Q: What does r²SCAN give for BaCoSi₂ [R-3m]?
A: The ε2^inter(0.5 eV) is 35, the ε2^inter(0.75 eV) is 44, the ε2^inter(1 eV) is 22, the ε2^inter(1.25 eV) is 18, the ε2^inter(1.5 eV) is 18 and the ε2^inter(2 eV) is 8.2.

Q: What does r²SCAN give for Ca2IrGa7 [P-4m2]?
A: The ε2^inter(3 eV) is 14 and the ε2^inter(5 eV) is 7.3.